Calculated properties

Si2N2O in non-crystalline form, reaction Si-O + H2S → Si-SH + H-O of one molecule with one Si-O bond, TS, one typical site with d(Si–O) = 1.64 Å and ∠Si–O–Si = 133° before reaction, attacked Si bound to 1 O + 3 N, leaving O to 2 Si by r²SCAN+rVV10 (remark: a learned potential made the glass; the attacked bond doesn't fully break) -> Bader charge of the attacked Si 3.01 e, Bader charge of the leaving O -1.54 e, Bader charge of the molecule's S -0.53 e, Bader charge of the transferred H 0.59 e
interstitial P in the subsurface of Si-terminated NbSi2(10-12), 1.0 P/nm², most stable site at a depth of 2.15–4.3 Å by r²SCAN+rVV10 on rescaled rev-vdW-DF2 geometries (remark: the same calculation in rev-vdW-DF2 missed its lab check on pure metals; metastable, as a structure with a displaced host atom lies over 1 eV lower) -> absorption energy (P taken from gaseous PH3 minus 3/2 H2, negative if exothermic) 2.42 eV, energy relative to P on the surface 3.84 eV
magnesium monoxide, Mn substituting for Mg (Mn_Mg), charge +1, spin 2, about D4h symmetry, nucleus: O with 5 Mg at 2.08 to 2.10 Å and 1 Mn at 2.16 Å, 2.16 Å from the atom with the most spin, mean of 2 alike by r²SCAN on HSE06 geometries (remark: in a test radical the isotropic part was over 25% off the all-electron value) -> isotropic ¹⁷O hyperfine coupling a -16.0 MHz, axial ¹⁷O hyperfine coupling b (A∥ = a + 2b) -2.71 MHz
Co(tmeda)Cl2 + CH3 → Co(CH3N(CH2)CH2CH2N(CH3)CH3)Cl2 + CH4 in the gas phase, tmeda: tetramethylethylenediamine by ωB97X-D3(BJ) -> C-H distance (reacting bond in the first reactant) 1.10 Å, C-H Mayer bond order (reacting bond in the first reactant) 0.95, Hirshfeld charge on the Co in the first reactant 0.26 e, Hirshfeld charge on the C at the reaction site in the first reactant -0.06 e
the second intermediate in the aqueous cleavage of the Si-Si bond of SiHF2-SiH3 (a cluster model of silicon) by water (helped by NH3), 3 further explicit waters, etchant at 1 mol/L, associative path; at this point: with the bond broken and a new group on the center by ωB97M-V/SMD//B3LYP-D4 -> intrinsic atomic orbital charge on the central Si 1.79 e, intrinsic atomic orbital charge on the leaving Si -0.30 e, Si-O Wiberg bond order (new bond) 0.83
tetragonal rutile tin(IV) oxide, Mn substituting for Sn (Mn_Sn), total spin moment of 3 μB in the 0 charge state and 4 μB in the -1 charge state by HISS + one-dimensional multiphonon theory with HSE06 coupling (remark: the carrier changes its orbital on the way; from an extrapolated curve; such values missed their lab check badly, and real capture can be far faster) -> direct multiphonon capture cross-section at 300 K (electron capture at charge 0) 2.9e-15 cm²
aluminium nitride, Zr–Si defect pair (Zr_Al–Si_Al), charge +1, C1 symmetry, atom: the defect's Si, with 4 N as neighbours by RPBE at r²SCAN's lattice -> single-atom (Einstein) wavenumber (stiffest axis, with all other atoms held) 573 cm-1
monoclinic zirconium oxide in P21/c, no. 14, Ga substituting for Zr (Ga_Zr), defect charge +2, electron spin 3/2, point symmetry ~C1 by r²SCAN on HSE06 geometries (remark: a lower, rearranged state exists) -> net spin on all the Ga atoms -0.01 electrons, net spin on all the O atoms 3.12 electrons, net spin on all the Zr atoms -0.10 electrons
cobalt metal in Fm-3m, no. 225, interstitial C paired with Mn substituting for Co, N = 108 sites, r = 3.96 Å, 1 common host neighbour, neighbours of C: 6 Co, moments aligned antiparallel by DFT-r2SCAN -> magnetic moment of Mn 3.43 μB, magnetic moment of C 0.16 μB
amorphous Ga-Zn-O with Ga:Zn = 1:1, Zn atom (with a share of the trapped electrons; neighbours O at 2.05, 2.14 and 2.26 Å; nearest metal Zn at 2.42 Å; 4.21 Å from the defect) at an O vacancy holding one H (charge -1; as H on metal; the missing O was bonded to 1 Ga and 2 Zn; nearest metals Ga at 1.7 Å, Zn at 2.0 Å, Zn at 2.3 Å, Zn at 2.8 Å and Ga at 3.6 Å) by DFT-r2SCAN (remark: such values missed their lab check; a learned potential made the glass; it may ionize in a larger cell; metals trap two of the electrons) -> quadrupole coupling C_Q of ⁶⁷Zn 26.2 MHz, field-gradient asymmetry η 0.70
hafnium disilicide in Cmcm, no. 63, freestanding 1.89-nm-thick (110)-oriented thin film, 32 atomic layers, symmetric Si termination, as-cut d12 = 0.38 Å to the subsurface Si layer, T = 300 K, I ∥ [1-10] by RPBE on rescaled r²SCAN geometries (remark: not checked against measurements) -> ballistic conductance per width (Fermi level shifted by -0.2 eV) 3.77 G₀/nm, ballistic conductance per width (Fermi level shifted by -0.1 eV) 4.19 G₀/nm, ballistic conductance per width (Fermi level shifted by +0.1 eV) 3.62 G₀/nm, ballistic conductance per width (Fermi level shifted by +0.2 eV) 3.97 G₀/nm
monoclinic-phase HfO2(-111) with no adsorbates, reaction MoCl5 → MoCl4* + Cl* (dissociative adsorption), surface supercell of 1.31 nm² by RPBE//r²SCAN+rVV10 (remark: r2SCAN+rVV10 missed its lab check on barriers; the product has a lower form) -> reverse barrier 0.22 eV